When TiHg [Pmma, No. 51] (on the lattice of TiAu) is calculated with r²SCAN, the ⟨dNN⟩ is 2.833 angstrom and the ⟨dNN⟩ (Hg site, 12-fold coordination) is 2.883 angstrom.
We ran HSE on KRbIn₂As₂O [Cm, No. 8] (+0.75% shear strain between [010] and [100]) and found that its ⟨dNN⟩ is 2.525 angstrom, its minimum distance from K to its nearest neighbors is 2.945 angstrom and its maximum distance from K to its first-shell neighbors is 2.946 angstrom.